Computed values

The (100) facet of triclinic Nb48GaSi15 [P1] was studied in r²SCAN, where its surface formation energy equals 2.5 J m-2.

Within r²SCAN, the (20-1) facet of monoclinic Mn2Fe3 [C2/c] is found to have a surface formation energy of 2.0 J m-2.